DFT results

WMoC2 (P-6m2) | PBE | density of states within about 0.2 eV of the Fermi level 0.182 states/eV per atom | mean Fermi velocity 5.252 10⁵ m/s
shandite-type Ni$_{3}$Sn$_{2}$S$_{2}$, +1.5% isotropic strain within the (0001) plane | PBEsol | density of states within about 0.2 eV of the Fermi level 0.492 states/eV per atom | energy relative to the unstrained cell 2.983 meV/atom | mean in-plane stress, positive in tension 1.978 GPa
RhAgCu$_{2}$ (P4/mmm), in the NiAgCu$_{2}$ lattice | PBE | density of states within about 0.2 eV of the Fermi level 0.703 states/eV per atom | mean Fermi velocity 3.872 10⁵ m/s
Cu3Au-type PtCu$_{3}$, ε_[001] = +2.4%, uniaxial | PBEsol | density of states within about 0.2 eV of the Fermi level 0.453 states/eV per atom | mean Fermi velocity 5.093 10⁵ m/s | Drude plasma energy (mean over directions) 6.607 eV | Drude plasma energy (in the basal plane) 6.676 eV | Drude plasma energy (along c) 6.467 eV | resistivity times mean free path, ρλ (mean over directions) 8.504 10⁻¹⁶ Ω m²
CuAl (Pmmn) | PBE | density of states within about 0.2 eV of the Fermi level 0.266 states/eV per atom | mean Fermi velocity 8.229 10⁵ m/s
Heusler NbRu$_{2}$Al | r2SCAN | density of states within about 0.2 eV of the Fermi level 0.040 states/eV per atom
rhombohedral Sb (R$\bar{3}$m), under 1 GPa pressure | WC (remark: doubtful) | density of states within about 0.2 eV of the Fermi level 0.100 states/eV per atom
GaAl2PN2 (P3m1) | PBE | density of states within about 0.2 eV of the Fermi level 0.095 states/eV per atom